First-principles data

Compound; Space group; Functional; Mean atomic volume [Å^3/atom]
In1 Li1 Pd2; No. 225; rMS-RPBEl; 15.6
ordered MgSe0.125Te0.875; No. 42; DFT (r2SCAN); 32.7